At the HSE06 ΔSCF on r2SCAN+rVV10 geometries level, an F atom (bonded to Mo, and to Ti of the surface; F-Mo 2.06 Å, F-surface Ti 2.03 Å) of intact adsorbed MoF6 on TiO2(001) (anatase, hydroxylated, terminal OH at 4.7 nm⁻²) (at a coverage of 0.78/nm²) (remark: its lab check passed, but had no case like this; the real surface's full reconstruction is left out; at best metastable, as a reacted form is lower) shows a F 1s binding energy (referenced to the vacuum level of the adsorbate-free surface, calibrated to one measured line) of 691.05 eV.

According to r2SCAN ΔSCF on r2SCAN+rVV10 geometries, an F atom (bonded to Hf of the surface) of intact adsorbed SF4 on hydroxylated monoclinic HfO2(-111), with 2.3 terminal OH and 2.3 bridging OH per nm² (coverage 0.76 per nm²) (remark: its lab check passed, but had no case like this; partly dissociated, with a bond stretched by over 18%; at best metastable, as a reacted form is lower) has a F 1s binding energy (referenced to the vacuum level of the adsorbate-free surface, calibrated to one measured line) of 689.44 eV.

According to HSE06 ΔSCF, an added F atom (bonded to 1 Al at 1.83 Å and 1 Ga at 1.95 Å with an angle of 133°; 0.7 Å into the amorphous In3GaZn2O8 from the interface) at an O vacancy with added 2 F (charge 0; 0.7 Å into the amorphous In3GaZn2O8 from the interface) in a stack of amorphous Al2O3 film on amorphous In3GaZn2O8 (remark: atoms' shifts narrowly missed their lab check; one small model of the interface) has a F 1s BE vs. amorphous In3GaZn2O8 VBM (calibrated to one measured line) of 682.89 eV.

According to RPBE ΔSCF on r2SCAN+rVV10 geometries, an F atom (bonded to C) of intact adsorbed CF on bare TiN(100) (coverage 0.86 per nm²) (remark: its lab check passed, but had no case like this; at best metastable, as a reacted form is lower) has a F 1s core-level binding energy (CLBE, Fermi-level reference, aligned to one measured peak) of 685.48 eV.

At the r2SCAN ΔSCF on r2SCAN+rVV10 geometries level, an F atom (in F2N; bonded to N; one of 2 alike) of reacted NF3 (split into F2N (on As) and F (on Ga and In)) on clean In0.5Ga0.5As(110) (at a coverage of 0.69/nm²) (remark: its lab check passed, but had no case like this; the alloy is an ordered stand-in; other products may be lower; less sure, as electrons probably drifted into a level that the hole pulls down) shows a F 1s binding energy (referenced to the vacuum level of the adsorbate-free surface, calibrated to one measured line) of 690.46 eV.

According to r2SCAN ΔSCF on r2SCAN+rVV10 geometries, a surface F atom (bonded to Si, and to Hf of the adsorbate; level with the adsorbate-free surface's top heavy atom) beside intact adsorbed HfCl4 on β-Si3N4(0001) with 6.0 F and 6.0 NH per nm² (coverage 0.67 per nm²) (remark: its lab check passed, but had no case like this) has a F 1s binding energy (referenced to the vacuum level of the adsorbate-free surface, calibrated to one measured line) of 692.52 eV.

At the HSE06 ΔSCF on r2SCAN+rVV10 geometries level, an F atom (in F5W; bonded to W; F-W 1.84 Å; one of 2 alike) of the adsorbed product of the step O-H* + WF6 → O-WF5* + HF on hydroxylated bixbyite In2O3(111), with 3.4 bridging OH per nm² (coverage 0.56 per nm²) (remark: its lab check passed, but had no case like this; the product may have lower forms; less sure, as electrons probably drifted into a level that the hole pulls down) shows a F 1s binding energy (referenced to the vacuum level of the adsorbate-free surface, calibrated to one measured line) of 690.80 eV.

At the RPBE ΔSCF on r2SCAN+rVV10 geometries level, an F atom (bonded to Al of the surface) of the adsorbed product of the step WF6 → WF5* + F* on pristine aluminum (111) substrate (at a coverage of 0.91/nm²) (remark: its lab check passed, but had no case like this; the product may have lower forms) shows a F 1s core-level binding energy (CLBE, Fermi-level reference, aligned to one measured peak) of 683.64 eV.

At the PBEsol ΔSCF on r2SCAN+rVV10 geometries level, an F atom (bonded to 3 Mg of the surface) of reacted WF6 (split into F5OW (with O from the slab, with no bond to the surface) and F (on Mg)) on hydroxyl-terminated MgO(111) with 13.1 bridging OH groups per square nanometer (at a coverage of 1.09/nm²) (remark: its lab check passed, but had no case like this; other products may be lower) shows a F 1s binding energy (referenced to the vacuum level of the adsorbate-free surface, calibrated to one measured line) of 687.51 eV.

At the PBEsol ΔSCF on HSE06 geometries level, an added F atom (bonded to 2 Ga at 1.94 to 2.04 Å with an angle of 123°; 1.8 Å into the GaN from the interface at the Ga face (0001) of GaN) at an N vacancy with added 2 F (charge +1; 1.1 Å into the GaN from the interface at the Ga face (0001) of GaN) in a stack of Al2O3-covered GaN(0001) (remark: atoms' shifts narrowly missed their lab check; one small model of the interface; the glass has partly ordered; includes a wider rearrangement of the stack) shows a F 1s core-level energy below the GaN valence band maximum, with one-point calibration to experiment of 684.72 eV.

At the HSE06 ΔSCF level, an added F atom (bonded to 1 Si at 1.58 Å; 3.9 Å into the amorphous Si4O5N2 from the interface) at an O vacancy with added 2 F (charge 0; 1.5 Å into the amorphous Si4O5N2 from the interface) in a stack of Si4O5N2 on Si(001) (remark: atoms' shifts narrowly missed their lab check; one small model of the interface) shows a F 1s BE (vs. Si VBM, calibrated to one measured peak) of 685.69 eV.

At the r2SCAN ΔSCF on r2SCAN+rVV10 geometries level, an F atom (in F5W; bonded to W; F-W 1.89 Å) of the adsorbed product of the step S-H* + WF6 → S-WF5* + HF on (2×1)-reconstructed Ge(100) surface with one Ge–SH and one Ge–H per dimer, all Ge–SH on the same side of the row (at a coverage of 0.78/nm²) (remark: its lab check passed, but had no case like this; the product may have lower forms; less sure, as electrons probably drifted into a level that the hole pulls down) shows a F 1s binding energy (referenced to the vacuum level of the adsorbate-free surface, calibrated to one measured line) of 689.38 eV.